WMn (Pm-3m); PW91 (remark: not the ground state; doubtful); total magnetic moment per atom: 0.22 μB per atom
FeNi2As2O8 (Cmce); DFT-r2SCAN; total magnetic moment per atom: 0.00 μB per atom
LaGd3O6 (P3m1); r2SCAN+rVV10; total magnetic moment per atom: 2.10 μB per atom
Ni3Cu4 (C2/m); DFT-PBE; total magnetic moment per atom: 0.04 μB per atom
MnNi3O4 (P2/m), +1% biaxial strain in the (001) plane; DFT-PBEsol; total magnetic moment per atom: 0.00 μB per atom
Sr4CoPd4P5 (Cmcm); DFT-PBE; total magnetic moment per atom: 0.04 μB per atom
monoclinic La2Mn3Ir3Ge4 (#10), +1.5% biaxial strain in the (001) plane, other dimensions held; DFT-PBEsol; total magnetic moment per atom: 0.58 μB per atom
VCo3N (Pm-3m), +1.5% biaxial strain in the (001) plane; RPBE; total magnetic moment per atom: 0.98 μB per atom
rhombohedral nickelous bromide (#166), +0.8% biaxial strain in the (0001) plane; PBE+D3(BJ); total magnetic moment per atom: 0.67 μB per atom
La2Co3MnSi4 (P-4m2); DFT-PBE; total magnetic moment per atom: 0.06 μB per atom
alpha-FeSO4 (Cmcm), +1.2% uniaxial strain along [100]; PBE+U; total magnetic moment per atom: 0.67 μB per atom
rhombohedral MgNiTi2O6 (#146), +1% biaxial strain in the (0001) plane; DFT-PBEsol; total magnetic moment per atom: 0.20 μB per atom
TiCu (P4/mmm); DFT-r2SCAN; total magnetic moment per atom: 0.49 μB per atom
rocksalt erbium monoarsenide; DFT-PBEsol (remark: not the ground state); total magnetic moment per atom: 1.38 μB per atom
tetragonal chromous oxide (#131), -1.6% biaxial strain in the (001) plane; SCAN; total magnetic moment per atom: 0.00 μB per atom
D022 VPd3 (I4/mmm); DFT (LDA); total magnetic moment per atom: 0.00 μB per atom